First-principles data

| Formula | System | Method | Remark | Equilibrium charge state with E_F = E_VBM of Al0.25Ga0.75N [e] | q(E_F = E_CBM), Al0.25Ga0.75N [e] |
|---|---|---|---|---|---|
| threefold-coordinated N with a dangling bond (bonded to two Ga and one Al) near Si3N4/Al0.25Ga0.75N interfaces on polar Al0.25Ga0.75N faces | 1.1 Å deep in Al0.25Ga0.75N, interface 2, N-face (000-1) Al0.25Ga0.75N/Si3N4 | TASK | one site in one model; shallow levels aren't counted | 0.00 | -1 |